According to HSE06 hybrid DFT, a (010)-oriented YWB4 surface (space group No. 55) (5.8-Å-thick slab) has a calculated band gap Eg of 0.00 eV.
At the HISS level, a (101)-oriented HfTa4Nb5 surface (space group No. 123) (12.9-Å-thick slab) shows a calculated band gap Eg of 0.00 eV.